DFT results

Sc4MoN4 (space group #87) / DFT-r2SCAN / net magnetization: 0.00 Bohr magnetons per atom
Cr2Se2S (space group P-1) / r2SCAN+rVV10 / density: 5.20 g cm⁻³ / decomposition energy (negative if stable): 5 meV/atom / cohesion energy: 4.10 eV per atom
BaIn2BiSb (space group #10) / r2SCAN+rVV10 / average volume per atom: 36.0 Å3/atom
Co3RhSi2 (space group Pmn21) / DFT-r2SCAN / E_form: -0.39 eV per atom
hexagonal cobaltous oxide / r2SCAN+U fit to orders / Weiss temperature θ from a fit to spin-configuration energies: -343 K [experimental value: CoO (Fm-3m): Curie-Weiss temperature = -330 K (fcc magnetic ion lattice)]
PaIr3B2 (space group P2/m), no spin / DFT-r2SCAN / E_form: -0.48 eV per atom
BNO4(101) surface (space group #4) / r2SCAN+rVV10 / E_vac − E_VBM: 8.04 eV
RbLi3TiS4 (space group P-43m) / HSEsol / average volume per atom: 25.8 Å3/atom
InTa3N6 (space group C2/m), no spin / DFT-r2SCAN / density: 9.24 g cm⁻³ / cohesion energy: 6.45 eV per atom
1T-titanium(IV) selenide / r2SCAN+D4 / density: 5.10 g cm⁻³ / decomposition energy (negative if stable): -42 meV/atom / density of states at the Fermi level: 0.16 per eV per atom [experimental value: density = 5.26 g/cm³ (hexagonal)]
MnGaSi (space group #123), nonmagnetic calculation / DFT-r2SCAN / average volume per atom: 13.3 Å3/atom
NbV2Ga (space group #131) / DFT-r2SCAN / density: 7.15 g cm⁻³ / decomposition energy (negative if stable): 94 meV/atom / cohesion energy: 4.85 eV per atom / density of states at the Fermi level: 0.64 per eV per atom